DFT results

wet-chemical scission of the aluminum silicate model compound SiF3–OAl(OH)2(H2O) at its Si–O linkage by F⁻ in aqueous medium (3 further explicit waters, etchant at 1 mol/L, associative path) was studied in ωB97M-V/SMD//B3LYP-D4 (remark: this method missed its lab check; in ωB97M-V/SMD it lies below a neighboring minimum, so is no barrier from that side; includes the metal's uptake of water; the metal may hold too few waters; forms with a further bridge, which can be much lower, were left out), where its ΔG_TS4 relative to the sum of the isolated reactants (H transfer, T = 25 °C) equals -26.5 kJ/mol.
the third transition state in the aqueous cleavage of the Si-Ge bond of Si(OH)2-Ge on an edge of a ten-atom cage cut from silicon and capped with H, as on a (100) face, with Si elsewhere (a cluster model of SiGe) by OH⁻ (3 further explicit waters, etchant at 1 mol/L, associative path; at this point: H transfer) was studied in B3LYP-D4/C-PCM, where its Si-Ge bond distance (bond to the leaving group) equals 4.225 Å and its unsigned wavenumber of the imaginary mode equals 1435 1/cm.